Computed values

HSE gives an O vacancy near the interface of HfO2/SiO2 on Si(001) (model 2) (2.6 Å into the amorphous SiO2 from interface 1, the upper (001) face of Si against SiO2) (remark: one site in one model; one charge is only metastable; this method missed its lab check) a (+2/+1) charge transition level above the Si VBM of -0.60 eV, a (+2/0) charge transition level above the Si VBM of -0.93 eV and a (+1/0) charge transition level above the Si VBM of -1.26 eV.
TASK gives the P_Si–H complex near the Si(001)/SiO₂ interface (in the silicon, 7.8 Å away from interface 1) (remark: one site in one model; a metastable level in HSE06; the passivant doesn't stay bonded at the defect; the same calculation in HSE06 missed its lab check) a (+2/+1) charge transition level above the Si VBM of 0.06 eV and a (+1/0) charge transition level above the Si VBM of 0.05 eV.